DFT results

We ran MACE-MPA-0 (machine-learned potential) on Mg2HgZn3Te6 (No. 156) and found that its formation energy from the elements is -0.57 eV atom⁻¹.
We ran rev-vdW-DF2 on WSTe (No. 160) ((0001) plane strained biaxially by -0.5%) and found that its V/N is 21.4 Å³ per atom.
We ran SCAN on MoTaC2 (P63/mmc) (on the lattice of MoVC2) and found that its density of states within about 0.2 eV of the Fermi energy is 0.425 states/eV per atom.
We ran DFT-LDA on Al4PAsSb2 (No. 115) and found that its min. optical phonon freq. at Γ (imag. as negative) is 58.97 cm⁻¹.